Simulation summary

We ran DFT-PBEsol on Si-doped rocksalt Zn0.67Mg0.33O with Si on 4.17% of cation sites and charge-compensating cation vacancies on 4.17% (stress-free, Zn28Mg16Si2O48 SQS supercell, one configuration) (remark: not checked against measurements) and found that its cell parameter a is 4.232 angstrom.

When a perovskite cell of 8 SrTiO3 units with co-substitution of 2 Sr by Nd and 2 Ti by Al (single SQS, zero stress, space group Cm, pseudocubic a ≤ b ≤ c) is calculated with DFT-PBEsol (remark: not checked against measurements), the lattice parameter along the a axis is 3.841 angstrom, the lattice constant b is 3.858 angstrom, the cell length c is 3.858 angstrom, the volume per formula unit is 57.18 Å3, the average bond angle at anions shared by neighboring octahedra is 167.3 deg and the largest cell-angle deviation Δθ_max from 90° is 0.2 deg.

When anatase TiO2 with 1 Er for Ti and 1 interstitial H in 16 formula units (lowest arrangement found, stress-free, space group Pm, the ideal anatase cell's axes a ≤ b) is calculated with DFT (LDA) (remark: not checked against measurements), the lattice parameter along the a axis is 3.759 angstrom, the lattice constant b is 3.760 angstrom, the cell length c is 9.632 angstrom, the volume per formula unit is 34.03 Å3 and the largest cell-angle deviation Δθ_max from 90° is 0.4 deg.

We ran DFT (LDA) on a perovskite cell of 8 BaTiO3 units with co-substitution of 6 Ba by Y and 6 Ti by Al (Cc structure, single quasi-random supercell, no applied stress, pseudo-cubic axes a, b, c from shortest to longest) (remark: not checked against measurements) and found that its lattice parameter along the a axis is 3.723 angstrom, its lattice constant b is 3.745 angstrom, its cell length c is 3.745 angstrom and its volume per formula unit is 52.22 Å3.

When Mg/Ge co-doped zinc-blende GaN (4.17% Mg and 4.17% Ge, as fractions of cation sites) (stress-free, Ga44Mg2Ge2N48 SQS supercell, one configuration) is calculated with DFT-PBEsol (remark: not checked against measurements), the cell parameter a is 4.504 angstrom.

We ran DFT-PBEsol on rock salt GaN with Li on 12.5% of the cation sites and Zr on 25% of the cation sites (stress-free, one quasi-random Ga30Zr12Li6N48 cell) (remark: not checked against measurements) and found that its cell parameter a is 4.403 angstrom.

We ran r2SCAN+rVV10 on a perovskite cell of 8 CaTiO3 units with co-substitution of 1 Ca by Ba and 1 Ti by Zr (one SQS realization, zero-stress geometry, s.g. P1, a ≤ b ≤ c in pseudocubic notation) (remark: not checked against measurements) and found that its lattice parameter along the a axis is 3.850 angstrom, its lattice constant b is 3.889 angstrom, its cell length c is 3.893 angstrom and its volume per formula unit is 58.28 Å3.

We ran DFT (LDA) on polar orthorhombic (Pca21) Hf0.25Zr0.75O2 with Sr on 6.25% of the cation sites and compensating vacancies on 3.12% of the O sites (stress-free, one quasi-random Zr23Hf7Sr2O62 cell) (remark: not checked against measurements) and found that its cell parameter a is 5.227 angstrom, its b is 5.011 angstrom and its c-axis length is 5.073 angstrom.

We ran DFT (LDA) on AlN in the NaCl (B1) structure containing 8.33% boron and 8.33% yttrium on the metal sites (stress-free, Al40B4Y4N48 SQS supercell, one configuration) (remark: not checked against measurements) and found that its cell parameter a is 4.120 angstrom.

When rocksalt CaO with 2 Ca replaced by Sr in a supercell of 16 formula units (one quasi-random cell, stress-free, space group Fmmm, pseudocubic axes a ≤ b ≤ c) is calculated with DFT (LDA) (remark: not checked against measurements), the lattice parameter along the a axis is 4.756 angstrom, the lattice constant b is 4.756 angstrom, the cell length c is 4.756 angstrom, the volume per formula unit is 26.89 Å3 and the largest cell-angle deviation Δθ_max from 90° is 0.1 deg.

We ran r2SCAN+rVV10 on Sc-substituted Zn0.67Mg0.33O in the zinc blende structure, 8.33% of cation sites, charge-balanced by empty cation sites (4.17% of cation sites) (stress-free, Zn26Mg16Sc4O48 SQS supercell, one configuration) (remark: not checked against measurements) and found that its cell parameter a is 4.571 angstrom.

When polar orthorhombic (Pca21) ZrO2 with V on 6.25% of the cation sites and N on 3.12% of the anion sites (stress-free, Zr30V2O62N2 SQS supercell, one configuration) is calculated with DFT-PBEsol (remark: not checked against measurements), the cell parameter a is 5.269 angstrom, the b is 5.033 angstrom and the c-axis length is 5.060 angstrom.

When Pca2₁ Hf0.5Zr0.5O2 with Ga on 3.12% and P on 3.12% of the cation sites (stress-free, Hf15Zr15GaPO64 SQS supercell, one configuration) is calculated with DFT-r2SCAN (remark: not checked against measurements), the cell parameter a is 5.286 angstrom, the b is 5.047 angstrom and the c-axis length is 5.078 angstrom.

We ran DFT (LDA) on rock-salt CaO with 8 Ba for Ca in 16 formula units (one quasi-random cell, stress-free, space group P1, pseudocubic axes a ≤ b ≤ c) (remark: not checked against measurements) and found that its lattice parameter along the a axis is 5.082 angstrom, its lattice constant b is 5.082 angstrom, its cell length c is 5.152 angstrom, its volume per formula unit is 33.25 Å3 and its largest cell-angle deviation Δθ_max from 90° is 1.0 deg.

We ran DFT-PBEsol on Zn-Ti co-doped h-BN-like AlN (8.33% Zn, 8.33% Ti of cation sites), constrained to be planar (pinned to the wurtzite polymorph's (0001) surface mesh, biaxial in-plane strain of +2%, cation disorder from a single Al40Zn4Ti4N48 SQS) (remark: not checked against measurements) and found that its cell parameter a is 3.207 angstrom and its c-axis length is 4.360 angstrom.

We ran DFT (LDA) on zincblende ZnS with 4.17% Ca cation substitution (stress-free, Zn46Ca2S48 SQS supercell, one configuration) (remark: not checked against measurements) and found that its cell parameter a is 5.331 angstrom.